Simulation summary

According to HSE06+rVV10 on r2SCAN+rVV10 geometries, Na/1H-MoS2 free-standing monolayer with a four-S vacancy cluster made of two adjacent empty columns (one Na atom) (remark: the same calculation in r2SCAN+rVV10 missed its lab check) has a ΔETS for atom permeation, referenced to the gas-phase atom of 0.62 eV and a ΔETS for passing through the sheet (ref. adatom on pristine sheet) of 2.08 eV. According to rev-vdW-DF2//r2SCAN+rVV10, the reaction O-H* + MoCl5 → O-MoCl4* + HCl at a full inhibitor layer of butylphosphonic acid (bound by BuPO3H2 + OH* → PC4H10O3* + H2O; 3.4 per nm²), less one molecule per cell, on amorphous SiO2 film surface with an areal OH density of 4.1/nm² (slab cell with a surface area of 1.45 nm²) (remark: not checked against measurements; from a constrained structure, not a true saddle; one patch of a glass that a learned potential made; the slab has a lower form) has an apparent barrier (transition state vs. separated reactants) of 0.48 eV, an activation barrier from the adsorbed state of 2.01 eV and a change in transition-state energy due to the inhibitor (inhibited − uninhibited, most favorable site on each) of 0.79 eV. At the RPBE at r2SCAN's lattice level, the Ge–F complex (Ge_Si–F_i) in diamond cubic Si (charge +1, C1 but nearly Cs symmetry, local vibrational mode: the only one, an asymmetric Si-F-Si stretch) shows a harmonic frequency calculated in the 64-atom host supercell with one k-point of 560 1/cm. According to transition-state theory on r2SCAN+rVV10, the reaction Ru(dmbd)(CO)3 → C9H9O3Ru* + H* (by C-H scission; Ru(dmbd)(CO)3 = tricarbonyl(2,3-dimethylbutadiene)ruthenium) on bare Pt(111) (1.07 nm² cell, gas at 10 Pa) (remark: this method missed its lab check on sticking probabilities; its electronic state is in doubt; with estimated vibrations) has a common logarithm of the rate coefficient for the reverse process (per second) at 250 °C of 6.9 and a log10 of the reaction probability at 250 °C of 0.0.